DFT results

When gaseous SnH(NMe2)2 (name: bis(dimethylamido)hydridotin) is calculated with ωB97M-V//ωB97X-D3(BJ) (remark: not checked against measurements; spin-contaminated), the vertical ionization energy is 6.97 eV.

When gaseous PO(OH)2 (name: dihydroxooxophosphorus) is calculated with r²SCAN-D4//ωB97X-D3(BJ) (remark: not checked against measurements), the vertical ionization energy is 9.49 eV, the adiabatic ionization energy is 8.18 eV, the vertical electron affinity is 1.09 eV, the adiabatic electron affinity is 2.11 eV and the anion vertical detachment energy is 2.96 eV.